Formula; Space group; Functional; Electronic DOS in a window of about ±0.4 eV centered on the Fermi energy [states/eV per atom]
PtNiSi2; Pm; AM05; 0.295